Calculated properties

tricarbonyl(2,3-dimethylbutadiene)ruthenium adsorbed on Ru(0001), with a quarter layer of O in hcp hollows (2×2), coverage 0.99 per nm², intact by vdW-DF2 (remark: at best metastable, as a reacted form is lower in r2SCAN+rVV10) => shortest bond from adsorbed Ru to substrate Ru 2.85 Å